According to PBE, zinc-blende InP (F-43m) (-1.5% uniaxial strain along [110], other dimensions held) has a lowest optical phonon at the zone centre (negative if imaginary) of 294.4 cm⁻¹.
At the PBE level, antifluorite Li2Te shows a lowest optical phonon at the zone centre (negative if imaginary) of 246.5 cm⁻¹, a mean electronic relative permittivity of 4.990, a long-wavelength refractive index (mean over directions) of 2.234 and a birefringence (extraordinary less ordinary index) of 0.000.
According to PBEsol, MgAgSb (F-43m) (+2.4% biaxial strain in the (001) plane, other dimensions held) has a lowest optical phonon at the zone centre (negative if imaginary) of 121.4 cm⁻¹.
At the LDA level, a 2D form of CdMgCl4 (remark: doubtful) shows a lowest optical phonon at the zone centre (negative if imaginary) of 77.77 cm⁻¹.
According to PET-OMat-S (machine-learned potential), FeSi-type RuSi (P2_13) has a lowest optical phonon at the zone centre (negative if imaginary) of 132.2 cm⁻¹.
According to MACE-MPA-0 (machine-learned potential), orthorhombic SiGe (Pmma) ([010]–[100] shear strain: +3.6%) has a lowest optical phonon at the zone centre (negative if imaginary) of 106.7 cm⁻¹.
At the PBE+D3(BJ) level, rhombohedral Ga2SeS (R3m) shows a lowest optical phonon at the zone centre (negative if imaginary) of 62.40 cm⁻¹.
According to PBEsol, orthorhombic GaIn3PSb3 (Pmm2) has a lowest optical phonon at the zone centre (negative if imaginary) of 34.36 cm⁻¹.
According to MACE-MPA-0 (machine-learned potential), tetragonal NiHfSi2 (P4/mmm) has a lowest optical phonon at the zone centre (negative if imaginary) of -27.91 cm⁻¹.
At the r2SCAN level, wurtzite InSb (P6_3mc) (+2% (0001) biaxial strain, out-of-plane dimension fixed) shows a lowest optical phonon at the zone centre (negative if imaginary) of 32.94 cm⁻¹.
At the PBE level, rhombohedral PbSiO3 (R32) shows a lowest optical phonon at the zone centre (negative if imaginary) of -91.75 cm⁻¹.
At the PBE level, trigonal Al5InP6 (P31m) shows a lowest optical phonon at the zone centre (negative if imaginary) of 85.68 cm⁻¹, a mean electronic relative permittivity of 8.572, a long-wavelength refractive index (mean over directions) of 2.928 and a birefringence (extraordinary less ordinary index) of 0.055.
At the SevenNet-0 (machine-learned potential) level, tetragonal Fe2EuPAs (I4mm) shows a lowest optical phonon at the zone centre (negative if imaginary) of 76.25 cm⁻¹.
At the PET-OMat-S (machine-learned potential) level, FePtCo (P3m1) shows a lowest optical phonon at the zone centre (negative if imaginary) of 67.50 cm⁻¹.
At the PBEsol level, InBPSb (R3m) shows a lowest optical phonon at the zone centre (negative if imaginary) of 62.57 cm⁻¹.
According to MACE-MPA-0 (machine-learned potential), monoclinic Y2Cs2S3O (Pm) has a lowest optical phonon at the zone centre (negative if imaginary) of 37.08 cm⁻¹.
At the MACE-MPA-0 (machine-learned potential) level, tetragonal Fe2CuSr3O6 (P4/mmm) shows a lowest optical phonon at the zone centre (negative if imaginary) of 73.76 cm⁻¹.
At the WC level, cubic Sn3Ba (Pm-3m) shows a lowest optical phonon at the zone centre (negative if imaginary) of -54.47 cm⁻¹.
At the LDA level, α-NiS ((0001) in-plane biaxial strain of +2.4%) shows a lowest optical phonon at the zone centre (negative if imaginary) of 57.64 cm⁻¹.
At the PBE level, orthorhombic Zn3CdO4 (Amm2) ((001) in-plane biaxial strain of +3%) shows a lowest optical phonon at the zone centre (negative if imaginary) of 60.13 cm⁻¹.
At the PET-OMat-S+D3(BJ) (machine-learned potential) level, orthorhombic B2NP (Amm2) shows a lowest optical phonon at the zone centre (negative if imaginary) of -95.37 cm⁻¹.
According to PBEsol, trigonal Hg4S3Se (P3m1) has a lowest optical phonon at the zone centre (negative if imaginary) of 19.81 cm⁻¹.
At the PBE level, CsCl-type AuCs ([110] axis strained by +2%, remaining dimensions unchanged) shows a lowest optical phonon at the zone centre (negative if imaginary) of 42.10 cm⁻¹ and a mean electronic relative permittivity of 4.862.
At the LDA level, cubic Al2CoIr (Fm-3m) shows a lowest optical phonon at the zone centre (negative if imaginary) of 206.0 cm⁻¹.